Calculated properties

Q: What does DFT (r2SCAN) give for an O atom (of a hydroxyl; neighbours Ga at 1.86 Å (which has 4 O), In at 2.19 Å (6 O); H at 0.995 Å; 1.0 Å from the defect) at interstitial H (charge +1; as a hydroxyl; nearest metals Ga at 2.5 Å, In at 2.7 Å, Zn at 2.8 Å, Ga at 3.1 Å and In at 3.1 Å) in amorphous InGaZnO_x (In/Ga/Zn molar ratio 3/2/1) (remark: not checked against measurements; a learned potential made the glass; includes a lasting rearrangement of the glass; without the cell's charged background, about 0.2 eV higher per unit of positive charge; with the core hole its sign may differ)?
A: The O 1s BE shift (initial state only) vs. mean O BE of the defect-free film is 1.32 eV and the initial-state ΔBE(O 1s) vs. the same atom without the defect is 1.28 eV.

Task: estimate the DFT (r2SCAN) result for an O atom (bonded to 1 In and 2 Ga; 2.71 Å from the defect) at interstitial H (charge -1; as a hydroxyl; nearest metals Ga at 2.3 Å, In at 2.7 Å, In at 2.8 Å, In at 3.1 Å and Ga at 3.2 Å) in amorphous InGaZnO_x (In/Ga/Zn molar ratio 2/3/1) (remark: not checked against measurements; a learned potential made the glass; it may ionize in a larger cell; metals trap two of the electrons, and in HSE06 such forms are almost never as stable as charge +1; without the cell's charged background, about 0.2 eV higher per unit of positive charge; with the core hole its sign may differ).
Answer: O 1s BE shift (initial state only) vs. mean O BE of the defect-free film -0.15 eV and initial-state ΔBE(O 1s) vs. the same atom without the defect 0.16 eV